{"compound": "Sc2MnGa8", "space_group": "P4/mmm, #123", "method": "r²SCAN", "mean Bader charge (Sc) [e]": 1.41, "mean Bader charge (Mn) [e]": 0.18, "mean Bader charge (Ga) [e]": -0.38}
{"compound": "Cd2FeNpO6", "space_group": "P-1, #2", "method": "r²SCAN+U", "volume [Å³/atom]": 12.9}
{"compound": "Rh2AuSn4", "space_group": "R-3m, #166", "method": "r²SCAN", "nearest neighbours (Rh–Sn) [Å]": 2.67, "nearest neighbours (Rh–Au) [Å]": 2.76}
{"compound": "Sc4PTeSe2", "space_group": "P2/m", "method": "r²SCAN", "resistivity times mean free path along worst axis [×10⁻¹⁶ Ω m²]": 34.7}